Relaxed structures from a DFT study of interstitial O at the perfect basal screw dislocation in GaN (P63mc)

They can include metastable forms and reference structures, such as a clean host or a free molecule. Learned potentials proposed many of the starting structures, and made any amorphous part.

The defect in the dipole's cell (Ga288N288O, charge -1, net moment 1 μB), relaxed in r2SCAN:
577
Lattice="16.6421 -15.5336 1.5917 16.5744 15.5336 -1.592 0 0 12.7345" pbc="T T T"
N 23.268 7.446 -0.71
Ga 10.373 8.059 -0.601
N 21.416 4.91 -0.459
N 12.216 7.436 -0.46
Ga 21.434 8.096 -0.536
N 21.435 10.05 -0.5
Ga 12.22 5.492 -0.417
Ga 17.735 5.515 -0.352
N 17.735 7.465 -0.419
Ga 15.894 8.095 -0.397
N 15.899 10.044 -0.381
Ga 12.221 10.661 -0.446
Ga 17.736 10.687 -0.388
N 15.9 4.867 -0.33
N 17.738 12.636 -0.303
Ga 15.898 13.271 -0.26
N 12.202 2.259 -0.2
N 17.724 2.282 -0.194
Ga 15.891 2.918 -0.179
Ga 26.19 0.292 0.004
N 15.929 -0.315 0.1
Ga 17.759 0.333 0.05
N 24.574 -0.609 0.199
Ga 12.238 0.315 0.162
N 3.864 2.277 0.222
Ga 29.743 2.916 0.234
Ga 15.931 -2.266 0.272
N 12.243 -2.92 0.373
Ga 21.501 -2.261 0.379
N 10.429 -0.326 0.366
N 26.038 2.249 0.423
Ga 10.412 -2.27 0.521
N 10.402 -5.5 0.645
Ga 7.608 2.901 0.569
N 7.611 4.848 0.623
Ga 26.046 5.475 0.628
Ga 23.301 -4.904 0.709
N 23.267 -2.992 0.764
Ga 6.7 -4.847 0.928
N 24.215 4.831 0.932
Ga 24.202 8.083 0.861
N 27.035 -5.539 0.988
N 6.689 -2.891 0.961
Ga 24.217 2.853 0.96
Ga 9.444 5.477 0.977
N 9.438 7.422 0.979
Ga 20.5 5.523 1.146
N 20.498 7.471 1.07
Ga 13.135 8.08 1.142
Ga 20.503 10.683 1.11
Ga 4.854 -2.269 1.18
Ga 27.059 -2.28 1.186
N 9.392 2.243 1.239
N 13.145 4.853 1.197
N 18.663 4.876 1.24
N 14.977 7.451 1.195
Ga 18.659 8.101 1.166
N 13.145 10.024 1.151
N 18.662 10.051 1.193
Ga 14.977 10.677 1.218
N 28.895 -2.934 1.272
Ga 6.644 0.351 1.326
N 20.487 2.284 1.284
Ga 14.978 5.502 1.251
N 14.991 12.623 1.321
Ga 18.659 13.271 1.298
N 4.84 -0.318 1.405
N 14.966 2.27 1.426
Ga 13.133 2.908 1.382
Ga 18.657 2.922 1.373
N 27.21 -0.354 1.498
N 32.55 -0.313 1.509
Ga 1.157 0.333 1.511
Ga 28.955 0.326 1.545
N 18.725 -0.304 1.645
Ga 20.577 0.341 1.584
Ga 14.998 0.322 1.673
N 15.01 -13.255 1.757
Ga 18.681 -12.609 1.771
N 13.175 -0.324 1.765
N 28.846 2.277 1.833
N 18.696 -10.66 1.923
Ga 15.012 -10.028 1.934
N 15.006 -2.909 1.88
Ga 13.17 -2.274 1.936
Ga 18.704 -2.257 1.867
Ga 9.444 0.316 1.949
Ga 4.795 2.926 1.854
N 13.178 -10.667 2
Ga 20.533 -10.025 2.01
N 15.009 -8.077 1.994
Ga 18.696 -7.435 2.009
N 18.697 -5.486 1.987
Ga 15.009 -4.859 1.981
N 20.53 -2.893 1.971
N 6.591 2.241 2.036
Ga 26.998 2.893 2.003
N 20.53 -8.081 2.102
Ga 13.166 -7.45 2.06
N 13.171 -5.499 2.065
Ga 20.541 -4.848 2.058
N 9.463 -8.096 2.23
Ga 9.471 -4.859 2.248
N 9.461 -2.907 2.155
N 26.995 4.85 2.186
Ga 6.662 5.483 2.208
Ga 24.242 -7.472 2.328
N 24.258 -5.533 2.315
Ga 24.303 -2.349 2.344
N 24.578 -0.504 2.445
N 7.633 -5.492 2.496
Ga 7.64 -2.256 2.542
Ga 23.28 5.482 2.53
N 23.269 7.443 2.472
Ga 26.107 -4.908 2.573
N 23.224 2.226 2.647
N 10.386 4.841 2.607
Ga 10.37 8.066 2.591
Ga 21.434 8.094 2.646
N 26.131 -2.991 2.711
N 21.431 4.875 2.728
N 12.212 7.438 2.727
N 21.436 10.048 2.683
Ga 12.214 10.661 2.74
N 3.922 -2.898 2.773
N 7.69 -0.314 2.76
Ga 10.375 2.901 2.829
Ga 21.423 2.92 2.846
Ga 12.218 5.492 2.767
Ga 17.736 5.51 2.827
N 17.735 7.461 2.763
Ga 15.895 8.094 2.788
N 15.9 10.042 2.807
Ga 17.737 10.685 2.797
Ga 29.794 -2.272 2.896
N 15.9 4.865 2.853
N 17.739 12.634 2.884
Ga 15.899 13.27 2.93
Ga 3.904 0.342 3.049
N 12.201 2.258 2.982
N 17.723 2.277 2.981
Ga 15.891 2.915 3
N 2.083 -0.312 3.079
N 29.846 -0.327 3.125
Ga 26.179 0.262 3.093
Ga 31.647 0.329 3.138
Ga 17.768 0.328 3.211
N 17.765 -13.255 3.344
N 15.933 -0.316 3.272
N 21.458 -0.327 3.261
Ga 12.237 0.314 3.342
Ga 15.931 -12.614 3.361
Ga 23.259 0.35 3.359
N 3.864 2.277 3.409
Ga 29.76 2.917 3.43
N 15.939 -10.663 3.513
Ga 17.774 -10.022 3.521
N 17.766 -2.899 3.466
Ga 15.931 -2.266 3.452
N 10.429 -0.326 3.548
N 21.462 -10.66 3.604
Ga 12.251 -10.038 3.617
N 17.772 -8.073 3.595
Ga 15.932 -7.44 3.584
N 15.934 -5.49 3.575
Ga 17.773 -4.85 3.565
N 12.244 -2.92 3.555
Ga 21.482 -2.284 3.565
N 26.043 2.236 3.595
N 12.24 -8.083 3.661
Ga 21.463 -7.448 3.706
N 21.463 -5.502 3.672
Ga 12.243 -4.868 3.662
Ga 10.412 -2.27 3.704
Ga 10.397 -7.455 3.805
N 10.404 -5.5 3.827
Ga 7.609 2.902 3.756
N 7.611 4.849 3.81
Ga 26.055 5.485 3.81
N 23.299 -8.103 3.897
Ga 23.309 -4.881 3.878
N 23.283 -2.951 3.887
Ga 24.203 8.088 4.042
Ga 6.701 -4.846 4.111
N 6.69 -2.891 4.144
Ga 24.234 2.886 4.137
N 24.219 4.846 4.113
N 27.025 -5.528 4.189
Ga 9.443 5.483 4.161
N 9.432 7.429 4.165
N 20.497 7.466 4.248
Ga 20.498 5.515 4.319
Ga 13.131 8.086 4.327
Ga 18.658 8.099 4.347
N 13.138 10.032 4.338
Ga 20.503 10.685 4.292
Ga 4.854 -2.268 4.364
Ga 27.037 -2.285 4.356
N 9.393 2.244 4.424
N 13.141 4.856 4.381
N 18.657 4.877 4.422
Ga 14.975 5.504 4.432
N 14.972 7.453 4.378
N 18.664 10.049 4.376
Ga 14.971 10.68 4.401
N 28.874 -2.931 4.457
Ga 6.644 0.352 4.51
N 20.464 2.278 4.469
N 14.976 12.628 4.505
Ga 18.66 13.273 4.482
N 4.841 -0.318 4.59
N 14.961 2.27 4.604
Ga 13.129 2.91 4.564
Ga 18.641 2.925 4.551
N 27.107 -0.354 4.663
N 32.558 -0.316 4.713
Ga 1.161 0.334 4.704
Ga 28.886 0.316 4.729
N 18.666 -0.314 4.834
Ga 14.993 0.321 4.846
Ga 20.489 0.336 4.794
N 15.024 -13.254 4.947
N 13.171 -0.325 4.944
Ga 18.683 -12.608 4.957
N 28.835 2.271 5.013
Ga 4.796 2.931 5.039
N 18.698 -10.658 5.108
Ga 15.018 -10.027 5.12
N 15.006 -2.909 5.061
Ga 13.17 -2.274 5.118
Ga 18.689 -2.265 5.05
Ga 9.445 0.316 5.133
N 13.185 -10.666 5.188
Ga 20.535 -10.019 5.194
N 15.011 -8.076 5.178
Ga 13.168 -7.449 5.244
Ga 18.695 -7.436 5.193
N 13.172 -5.498 5.249
N 18.694 -5.487 5.169
Ga 15.009 -4.859 5.163
Ga 20.537 -4.853 5.244
N 20.518 -2.903 5.157
N 24.323 -0.324 5.152
N 6.591 2.242 5.221
Ga 26.992 2.892 5.177
N 20.533 -8.074 5.287
N 9.463 -2.905 5.338
N 9.465 -8.089 5.412
Ga 9.473 -4.856 5.43
N 26.997 4.853 5.366
Ga 6.663 5.495 5.393
Ga 24.238 -7.457 5.512
N 24.246 -5.513 5.493
Ga 24.245 -2.246 5.457
N 23.264 7.459 5.65
N 7.635 -5.489 5.678
Ga 7.641 -2.255 5.725
Ga 23.269 5.504 5.706
Ga 26.078 -4.859 5.755
N 23.189 2.268 5.811
N 10.385 4.846 5.791
Ga 10.361 8.088 5.77
Ga 21.429 8.101 5.824
N 26.063 -2.917 5.889
N 7.691 -0.313 5.943
N 21.42 4.891 5.911
N 12.203 7.448 5.91
N 17.732 7.465 5.944
N 21.435 10.053 5.865
Ga 12.2 10.677 5.921
N 3.923 -2.897 5.956
Ga 10.375 2.904 6.014
Ga 21.391 2.94 6.023
N 15.893 4.869 6.035
Ga 12.214 5.5 5.951
Ga 17.728 5.516 6.007
Ga 15.892 8.098 5.969
N 15.898 10.046 5.988
Ga 17.735 10.687 5.978
Ga 29.777 -2.266 6.079
N 17.734 12.637 6.065
Ga 15.894 13.273 6.11
Ga 3.907 0.344 6.234
Ga 25.992 0.289 6.233
N 12.201 2.259 6.167
N 17.705 2.279 6.161
Ga 15.877 2.92 6.181
N 2.087 -0.312 6.267
N 29.8 -0.322 6.305
Ga 31.614 0.328 6.321
N 21.38 -0.315 6.438
Ga 17.722 0.331 6.393
Ga 23.187 0.36 6.443
N 17.769 -13.253 6.532
N 15.902 -0.319 6.455
Ga 12.238 0.315 6.525
Ga 15.936 -12.613 6.552
Ga 15.925 -2.268 6.637
N 3.866 2.279 6.592
Ga 29.749 2.914 6.612
N 15.942 -10.662 6.7
Ga 17.776 -10.02 6.707
N 12.245 -2.918 6.739
N 17.762 -2.903 6.654
Ga 21.452 -2.267 6.749
N 10.429 -0.325 6.731
N 25.995 2.262 6.75
N 21.464 -10.653 6.789
Ga 12.252 -10.036 6.801
N 12.241 -8.081 6.844
N 17.774 -8.07 6.78
Ga 15.932 -7.44 6.769
N 15.933 -5.49 6.76
Ga 12.245 -4.865 6.845
Ga 17.773 -4.852 6.751
Ga 21.465 -7.436 6.892
N 21.463 -5.489 6.859
Ga 10.413 -2.269 6.887
Ga 7.609 2.905 6.938
Ga 10.4 -7.447 6.987
N 10.405 -5.493 7.009
Ga 23.303 -4.841 7.048
N 23.271 -2.903 7.03
N 7.611 4.852 6.991
Ga 26.055 5.504 6.985
N 23.301 -8.088 7.082
Ga 24.2 8.091 7.226
Ga 6.701 -4.845 7.293
N 6.691 -2.889 7.327
Ga 24.203 2.951 7.277
N 24.216 4.895 7.281
Ga 9.439 5.493 7.341
N 9.424 7.443 7.341
N 27.007 -5.498 7.362
N 20.492 7.482 7.428
Ga 4.856 -2.268 7.547
Ga 27.007 -2.237 7.534
Ga 20.483 5.538 7.496
Ga 13.129 8.093 7.508
Ga 18.653 8.107 7.53
N 13.135 10.04 7.513
Ga 20.502 10.686 7.475
N 28.843 -2.913 7.637
N 9.393 2.244 7.607
N 20.431 2.295 7.648
N 13.14 4.859 7.563
N 18.646 4.887 7.603
Ga 14.973 5.508 7.617
N 14.971 7.457 7.561
N 18.661 10.055 7.559
Ga 14.969 10.684 7.582
Ga 6.647 0.353 7.693
Ga 13.128 2.913 7.749
Ga 18.614 2.938 7.73
N 14.97 12.632 7.684
Ga 18.659 13.273 7.662
N 4.844 -0.317 7.773
N 26.999 -0.309 7.823
N 14.96 2.272 7.793
N 32.545 -0.313 7.888
Ga 1.152 0.334 7.884
Ga 28.811 0.321 7.9
N 18.611 -0.318 8.011
Ga 14.987 0.322 8.037
Ga 20.404 0.352 7.953
N 15.014 -13.255 8.13
Ga 18.685 -12.605 8.143
N 13.166 -0.324 8.132
N 24.257 -0.293 8.05
N 15.005 -2.909 8.248
Ga 18.684 -2.266 8.24
N 28.81 2.276 8.188
Ga 4.798 2.93 8.222
N 18.701 -10.655 8.294
Ga 15.015 -10.028 8.304
Ga 15.008 -4.858 8.348
Ga 13.168 -2.273 8.303
Ga 9.447 0.317 8.318
Ga 26.97 2.902 8.339
N 13.183 -10.668 8.372
Ga 20.537 -10.011 8.379
N 15.009 -8.076 8.362
Ga 13.167 -7.447 8.429
Ga 18.697 -7.431 8.379
N 13.171 -5.497 8.433
N 18.699 -5.483 8.356
Ga 20.542 -4.841 8.434
N 20.524 -2.892 8.356
N 6.592 2.243 8.403
N 20.537 -8.063 8.474
N 9.463 -2.904 8.522
N 26.989 4.862 8.54
N 9.466 -8.075 8.592
Ga 9.472 -4.856 8.615
Ga 24.223 -2.183 8.618
Ga 6.663 5.496 8.572
Ga 24.232 -7.425 8.696
N 24.233 -5.468 8.678
N 23.263 7.462 8.836
N 7.633 -5.485 8.862
Ga 26.069 -4.829 8.936
Ga 7.641 -2.255 8.909
N 23.157 2.406 8.905
Ga 23.266 5.504 8.895
Ga 10.365 8.084 8.943
N 10.385 4.848 8.97
Ga 21.428 8.102 9.01
N 21.433 10.055 9.049
N 3.922 -2.896 9.138
N 26.042 -2.88 9.068
N 7.692 -0.312 9.128
N 21.4 4.933 9.09
Ga 12.216 5.499 9.134
N 12.206 7.447 9.09
N 17.733 7.47 9.129
Ga 12.204 10.68 9.102
Ga 23.032 0.502 9.232
Ga 10.375 2.906 9.196
Ga 21.351 2.999 9.186
N 15.895 4.871 9.219
Ga 17.728 5.521 9.195
Ga 15.892 8.099 9.152
N 15.898 10.047 9.168
Ga 17.735 10.689 9.161
N 17.736 12.638 9.246
Ga 29.769 -2.259 9.253
Ga 15.895 13.274 9.288
N 2.086 -0.311 9.443
Ga 3.906 0.343 9.414
N 12.201 2.26 9.352
N 17.708 2.284 9.354
Ga 15.879 2.921 9.37
N 29.775 -0.314 9.462
Ga 31.598 0.329 9.492
Ga 25.891 0.351 9.491
N 15.902 -0.317 9.647
N 21.332 -0.291 9.562
Ga 17.721 0.335 9.593
N 17.763 -13.252 9.713
Ga 15.928 -12.614 9.734
Ga 12.239 0.316 9.712
N 17.761 -2.9 9.843
Ga 15.924 -2.267 9.824
N 3.865 2.278 9.774
Ga 29.731 2.912 9.79
N 15.939 -10.663 9.884
Ga 17.774 -10.019 9.89
N 15.932 -5.49 9.944
Ga 17.772 -4.849 9.936
N 12.245 -2.918 9.924
Ga 21.474 -2.231 9.944
N 10.43 -0.325 9.917
N 26.006 2.305 9.924
N 21.465 -10.655 9.969
Ga 12.245 -10.035 9.982
N 12.239 -8.08 10.028
N 17.771 -8.07 9.963
Ga 15.93 -7.44 9.953
N 21.487 -5.463 10.046
Ga 12.243 -4.866 10.03
Ga 21.474 -7.42 10.077
Ga 10.413 -2.27 10.072
Ga 7.609 2.904 10.12
Ga 10.397 -7.449 10.174
N 10.403 -5.494 10.195
N 7.611 4.851 10.172
Ga 26.042 5.485 10.169
N 23.302 -8.088 10.258
Ga 23.324 -4.776 10.252
N 23.331 -2.785 10.285
Ga 24.2 8.086 10.413
N 27.015 -5.505 10.524
Ga 6.7 -4.845 10.478
N 6.69 -2.889 10.511
Ga 24.191 2.89 10.455
N 24.206 4.866 10.465
Ga 9.441 5.488 10.523
N 9.431 7.436 10.522
O 24.163 0.244 10.627
N 20.493 7.487 10.619
Ga 4.854 -2.268 10.731
Ga 27.005 -2.249 10.718
N 13.144 4.856 10.745
Ga 20.486 5.544 10.695
N 14.974 7.455 10.744
Ga 13.133 8.088 10.689
Ga 18.654 8.108 10.717
N 13.141 10.033 10.691
N 18.66 10.056 10.743
Ga 20.502 10.684 10.661
N 28.85 -2.908 10.815
N 9.392 2.244 10.79
N 20.459 2.308 10.833
N 18.651 4.888 10.789
Ga 14.977 5.506 10.802
Ga 14.974 10.682 10.765
Ga 18.658 13.272 10.846
Ga 6.646 0.352 10.876
Ga 13.131 2.91 10.933
Ga 18.631 2.938 10.92
N 14.983 12.629 10.865
N 4.841 -0.317 10.955
N 27.005 -0.311 10.999
N 14.964 2.272 10.981
N 32.548 -0.312 11.054
Ga 1.154 0.334 11.059
Ga 28.828 0.319 11.071
Ga 20.454 0.363 11.14
N 18.649 -0.31 11.198
Ga 14.994 0.323 11.23
N 15 -13.255 11.31
Ga 18.683 -12.607 11.324
N 13.172 -0.324 11.319
N 15.005 -2.908 11.434
Ga 18.694 -2.261 11.422
N 28.805 2.272 11.377
Ga 4.796 2.929 11.404
N 18.699 -10.657 11.475
Ga 15.009 -10.029 11.486
N 15.008 -8.077 11.546
N 18.699 -5.483 11.537
Ga 15.008 -4.858 11.533
N 20.53 -2.891 11.532
Ga 13.169 -2.273 11.489
Ga 9.445 0.316 11.501
Ga 26.96 2.896 11.534
N 13.175 -10.669 11.554
Ga 20.535 -10.016 11.557
N 20.534 -8.071 11.645
Ga 13.165 -7.449 11.613
Ga 18.697 -7.433 11.56
N 13.171 -5.498 11.618
Ga 20.542 -4.843 11.615
N 6.591 2.243 11.586
N 9.462 -2.905 11.706
N 26.982 4.852 11.731
N 9.463 -8.086 11.777
Ga 9.471 -4.857 11.8
Ga 6.663 5.488 11.755
Ga 24.236 -7.444 11.869
N 24.248 -5.493 11.853
N 7.632 -5.489 12.047
Ga 24.321 -2.284 12.036
Ga 26.102 -4.889 12.125
Ga 7.64 -2.256 12.093
N 23.201 2.364 12.145
Ga 23.279 5.48 12.082
N 10.387 4.844 12.153
N 26.138 -2.972 12.271
N 3.922 -2.897 12.322
N 7.69 -0.313 12.311
Ga 23.224 0.45 12.297
Ga 29.783 -2.265 12.435
Ga 10.375 2.902 12.379
Ga 21.389 2.968 12.387
N 2.083 -0.312 12.625
N 29.813 -0.317 12.626
Ga 3.904 0.342 12.597
N 21.469 -0.301 12.71
Ga 31.626 0.329 12.665
N 17.761 -13.254 12.893
Ga 15.926 -12.613 12.911
N 17.767 -2.897 13.025
N 15.938 -10.663 13.064
Ga 17.773 -10.021 13.071
N 17.773 -8.071 13.145
Ga 15.932 -7.44 13.135
N 15.935 -5.49 13.126
Ga 17.774 -4.848 13.119
N 21.462 -10.656 13.152
Ga 12.24 -10.038 13.166
N 12.237 -8.083 13.211
N 21.455 -5.513 13.225
Ga 12.242 -4.868 13.214
Ga 21.459 -7.453 13.258
N 23.302 -8.096 13.44
Ga 10.394 -7.456 13.357
